Q: What does r2SCAN meta-GGA give for Y2Pd3ZnSi4 in P-4m2?
A: The Y 4d orbital occupancy per atom is 2.2, the occupied Y 4d band center relative to the Fermi level is -2.69 eV, the Pd 4d orbital occupancy per atom is 9.2, the occupied Pd 4d band center relative to the Fermi level is -4.43 eV, the Zn 3d orbital occupancy per atom is 9.9 and the occupied Zn 3d band center relative to the Fermi level is -7.76 eV.

Task: estimate the r2SCAN meta-GGA result for TiMn2Tl2S6 in C2/m, No. 12.
Answer: Tl 6s orbital occupancy per atom 1.8, occupied Tl 6s band center relative to the Fermi level -5.13 eV, Tl 6p orbital occupancy per atom 1.0, Mn 3d orbital occupancy per atom 5.2, occupied Mn 3d band center relative to the Fermi level -3.57 eV and Ti 3d orbital occupancy per atom 2.5

Q: What does r2SCAN meta-GGA give for β-Mg2P2O7 in C2/m?
A: The P 3p orbital occupancy per atom is 1.1, the P 3p-band center vs. VBM (occupied states) is -5.45 eV, the O 2p orbital occupancy per atom is 5.2 and the O 2p-band center vs. VBM (occupied states) is -2.85 eV.

Task: estimate the r2SCAN meta-GGA result for Ni17Sc2 in R-3m, No. 166.
Answer: Sc 3d orbital occupancy per atom 1.8, occupied Sc 3d band center relative to the Fermi level -2.55 eV, Ni 3d orbital occupancy per atom 8.8 and occupied Ni 3d band center relative to the Fermi level -2.21 eV

Q: What does r2SCAN meta-GGA give for AlPtCoSc in F-43m, No. 216?
A: The Sc 3d orbital occupancy per atom is 2.0, the occupied Sc 3d band center relative to the Fermi level is -2.70 eV, the Co 3d orbital occupancy per atom is 7.9, the occupied Co 3d band center relative to the Fermi level is -2.01 eV, the Pt 5d orbital occupancy per atom is 8.9 and the occupied Pt 5d band center relative to the Fermi level is -4.17 eV.

Q: What does r2SCAN meta-GGA give for CrAsSe in P213?
A: The Cr 3d orbital occupancy per atom is 4.8, the Cr 3d-band center vs. VBM (occupied states) is -1.70 eV, the As 4s orbital occupancy per atom is 1.7, the As 4s-band center vs. VBM (occupied states) is -10.09 eV, the As 4p orbital occupancy per atom is 3.6 and the As 4p-band center vs. VBM (occupied states) is -2.33 eV.

Q: What does r²SCAN+U give for FeBiSrBaO6 in F-43m, No. 216?
A: The Fe 3d orbital occupancy per atom is 5.6, the Fe 3d-band center vs. VBM (occupied states) is -6.06 eV, the O 2p orbital occupancy per atom is 5.2 and the O 2p-band center vs. VBM (occupied states) is -2.52 eV.

Q: What does r2SCAN meta-GGA give for Ga2ZnAu4 in R-3m, No. 166?
A: The Au 5d orbital occupancy per atom is 9.7, the occupied Au 5d band center relative to the Fermi level is -5.01 eV, the Zn 3d orbital occupancy per atom is 10, the occupied Zn 3d band center relative to the Fermi level is -8.04 eV, the Ga 4s orbital occupancy per atom is 1.4 and the occupied Ga 4s band center relative to the Fermi level is -6.99 eV.